First-principles data

HSE06 gives Zr$_{5}$Sn$_{2}$C$_{3}$ (space group No. 166) a calculated E$_{g}$ of 0.00 eV.